Simulation summary

## (001)-oriented orthorhombic titanium(II) telluride surface (space group Pnma), 10.0 Å thin film
HISS+SOC results
workfunction: 4.1 eV

## (100)-oriented monoclinic Nb₅V surface (space group C2/m), 4.8 Å thin film
r²SCAN results
mean density of states in a window of roughly ±0.2 eV centred on E_F: 0.721 states/eV per atom